Simulation summary

## HfZn2Zr6 (space group P-1, no. 2)
r²SCAN results
colour CIELAB (L*): 81
colour CIELAB (a*): 2
colour CIELAB (b*): 1
colour CIELAB (C*): 2

## Pd9Ta2Te (space group P4/mmm, no. 123)
r²SCAN results
colour CIELAB (L*): 81
colour CIELAB (a*): -3
colour CIELAB (b*): 2
colour CIELAB (C*): 4

## Ga2MgPt (space group Cmcm, no. 63)
r²SCAN results
colour CIELAB (L*): 81
colour CIELAB (a*): 4
colour CIELAB (b*): 8
colour CIELAB (C*): 9

## InPd3Sn2 (space group Cmcm, no. 63)
r²SCAN results
colour CIELAB (L*): 82
colour CIELAB (a*): 1
colour CIELAB (b*): 1
colour CIELAB (C*): 1